* Ta3Co2Si in Fd-3m: r²SCAN transport spin polarisation P_t (negative for minority spin) -11 %, minimum plasma frequency over all directions 1.77 eV, highest Drude plasma frequency along any direction 1.77 eV, ρ × λ 26.4 10⁻¹⁶ Ω m², minimum ρλ over the transport axes 26.4 10⁻¹⁶ Ω m², ρ × λ (worst-case axis) 26.4 10⁻¹⁶ Ω m²